First-principles data

We ran PBEsol ΔSCF on r2SCAN+rVV10 geometries on an F atom (bonded to Si of the surface) of reacted CH2F2 (split into CH2F (on Si) and F (on Si)) on clean NiSi(010) (Pnma setting, b the shortest axis) (coverage = 0.89/nm2) (remark: its lab check passed, but had no case like this; the thin slab distorts; the surface is metastable, as it has a lower form; other products may be lower) and found that its F 1s BE (vs. E_F, one-point calibration to experiment) is 685.12 eV.

We ran HSE06 ΔSCF on r2SCAN+rVV10 geometries on an F atom (bonded to Mo, and to In of the surface; one of 2 alike) of intact adsorbed MoF6 on amorphous InGaZnO4 with 6.9 OH per nm² (coverage 0.86 per nm²) (remark: its lab check passed, but had no case like this; one small patch, and a learned potential made the glass; the surface is metastable, as it has a lower form; at best metastable, as a reacted form is lower; a bond of the surface opens) and found that its F 1s binding energy (referenced to the vacuum level of the adsorbate-free surface, calibrated to one measured line) is 689.45 eV.

We ran HSE06 ΔSCF on r2SCAN+rVV10 geometries on an F atom (bonded to Al of the surface) of reacted SF4 (split into F2OS (with O from the slab, with no bond to the surface), HF (with H from the slab, with no bond to the surface) and F (on Al)) on amorphous Al2O3 with 7.2 OH per nm² (coverage 0.90 per nm²) (remark: its lab check passed, but had no case like this; one small patch, and a learned potential made the glass; the surface is metastable, as it has a lower form; other products may be lower) and found that its F 1s binding energy (referenced to the vacuum level of the adsorbate-free surface, calibrated to one measured line) is 689.97 eV.

We ran RPBE ΔSCF on r2SCAN+rVV10 geometries on an F atom (bonded to Mo, and to 2 Ti of the surface) of intact adsorbed MoF6 on bare C54-TiSi2(001) (coverage 0.64 per nm²) (remark: its lab check passed, but had no case like this; the thin slab distorts; the surface is metastable, as it has a lower form; partly dissociated, with a bond stretched by over 18%; at best metastable, as a reacted form is lower; a bond of the surface opens) and found that its F 1s BE (vs. E_F, one-point calibration to experiment) is 685.17 eV.

When a surface F atom (bonded to Hf, and to In of the adsorbate; 0.1 Å above the adsorbate-free surface's top heavy atom; one of 2 alike) beside reacted InMe3 (split into C2H6In (on F) and CH3 (on Hf)) on fluorinated (-111) surface of monoclinic HfO2 with 18.3 F atoms per nm² (coverage = 0.76/nm2) is calculated with r2SCAN ΔSCF on r2SCAN+rVV10 geometries (remark: its lab check passed, but had no case like this; the surface is metastable, as it has a lower form; other products may be lower), the F 1s binding energy (referenced to the vacuum level of the adsorbate-free surface, calibrated to one measured line) is 692.06 eV.

When an F atom (bonded to 3 W of the surface; one of 2 alike) of reacted SF6 (split into FS (on W) and 5 × F (on W)) on bare W(110) (coverage 0.88 per nm²) is calculated with r2SCAN ΔSCF on r2SCAN+rVV10 geometries (remark: its lab check passed, but had no case like this; other products may be lower), the F 1s BE (vs. E_F, one-point calibration to experiment) is 684.64 eV.

When an F atom (bonded to Hf, and to Cu of the surface; one of 2 alike) of intact adsorbed HfF4 on bare Cu(111) (coverage 1.14 per nm²) is calculated with RPBE ΔSCF on r2SCAN+rVV10 geometries (remark: its lab check passed, but had no case like this), the F 1s BE (vs. E_F, one-point calibration to experiment) is 684.11 eV.

When an F atom (in a molecule with no bond to the surface; bonded to H; accepting 2 H bonds from O, donating an H bond to O) of intact adsorbed HF on (101) surface of α-cristobalite SiO2 with a single-silanol density of 4.9 nm⁻² (coverage = 0.61/nm2) is calculated with HSE06 ΔSCF on r2SCAN+rVV10 geometries (remark: its lab check passed, but had no case like this), the F 1s binding energy (referenced to the vacuum level of the adsorbate-free surface, calibrated to one measured line) is 692.48 eV.